First-principles data

## MgHg5S6 (C222)
BEEF-vdW results
bulk elastic modulus: 46 GPa